First-principles data

Eu2(AsO4)(CO3) in #2; r²SCAN; calculated energy gap E_g in the insulating spin channel: 4.43 eV
K2U2TiTe6 in #12; r2SCAN+rVV10; calculated energy gap E_g in the insulating spin channel: 1.55 eV
Sr8Mn3N8 in #12; r²SCAN; calculated energy gap E_g in the insulating spin channel: 0.34 eV
Sr2ZnSbO6 in R-3; r²SCAN; calculated energy gap E_g in the insulating spin channel: 3.39 eV
CsAmS2 in R-3m; r2SCAN+rVV10; calculated energy gap E_g in the insulating spin channel: 3.16 eV
V5(PO4)2(P2O7)2 in #14; r2SCAN+U; calculated energy gap E_g in the insulating spin channel: 1.54 eV
K2Cu2VTe4 in #21; r2SCAN+rVV10; calculated energy gap E_g in the insulating spin channel: 1.15 eV
Sr2BiMnSe5 in #36; r2SCAN+rVV10; calculated energy gap E_g in the insulating spin channel: 1.92 eV